DFT results

At the r²SCAN, from the optical spectrum level, cubic Y3S3Cl [Pm-3m, no. 221] shows a plasma energy of the free electrons of 4.66 eV.
According to r²SCAN, from the optical spectrum, tetragonal LiGe [I4_1/amd, no. 141] has a plasma energy of the free electrons of 4.87 eV.
According to r²SCAN, from the optical spectrum, orthorhombic CuNi8F24 [Pmmm, no. 47] (wavelength: 555, thickness: 200) has a plasma energy of the free electrons of 2.11 eV.
According to r²SCAN, from the optical spectrum, tetragonal LaSnF [P4/nmm, no. 129] has a plasma energy of the free electrons of 4.12 eV.